a-HfO₂ (6.7 OH/nm²), surface O atom (bonded to 3 Hf, and to Al of the adsorbate; 2.5 Å below the adsorbate-free surface's top heavy atom) beside intact adsorbed AlHMe2, coverage 0.84 per nm²
functional: HSE06 ΔSCF on r2SCAN+rVV10 geometries
remark: its lab check passed, but had no case like this; one small patch, and a learned potential made the glass
O 1s core-level binding energy (CLBE, from the surface's pre-adsorption vacuum level, aligned to one measured peak): 535.09 eV
EB(O 1s) − EB(substrate O 1s): 0.75 eV

silanol-terminated SiO₂ (α-cristobalite, (101) face) with 4.9 single ≡Si–OH sites per nm², surface O atom (bonded to H and Si, and to V of the adsorbate; level with the adsorbate-free surface's top heavy atom) beside the adsorbed product of the step O-VO(OiPr)2* + H → O-VO(OiPr)* + iPrOH (earlier: VO(OiPr)3 binds at O-H and loses OiPr as iPrOH), coverage 0.61 per nm²
functional: r2SCAN ΔSCF on r2SCAN+rVV10 geometries
remark: its lab check passed, but had no case like this; the product may have lower forms
O 1s core-level binding energy (CLBE, from the surface's pre-adsorption vacuum level, aligned to one measured peak): 539.72 eV
EB(O 1s) − EB(substrate O 1s): 1.75 eV
initial-state contribution to the O 1s core-level shift relative to the substrate peak: 1.56 eV
final-state (screening) contribution to the O 1s binding energy shift from the substrate line: 0.19 eV

bare wurtzite ZnO(10-10), surface O atom (bonded to 3 Zn, and to Sn of the adsorbate; 0.2 Å above the adsorbate-free surface's top heavy atom) beside the adsorbed product of the step Sn(NMe2)4 → Sn(NMe2)3* + NMe2*, coverage 0.75 per nm²
functional: HSE06 ΔSCF on r2SCAN+rVV10 geometries
remark: its lab check passed, but had no case like this; the product may have lower forms
O 1s core-level binding energy (CLBE, from the surface's pre-adsorption vacuum level, aligned to one measured peak): 535.66 eV
EB(O 1s) − EB(substrate O 1s): 0.29 eV